Computed values

Compound & Theory & Ge-F bond length in the first product (bond formed by the reaction) [Å] & Mayer bond order between the newly bonded Ge and F atoms in the first product & Partial atomic charge (Hirshfeld) on Ge in product 1 [e] & Distance between the newly bonded H and Cl atoms in the second product [Å] & Mayer bond order of the second product's new hydrogen–chlorine bond \\
\hline
the gas-phase protolysis GeCl2F2 + HF → GeClF3 + HCl & ωB97X-D3(BJ) & 1.70 & 1.05 & 0.67 & 1.28 & 0.99 \\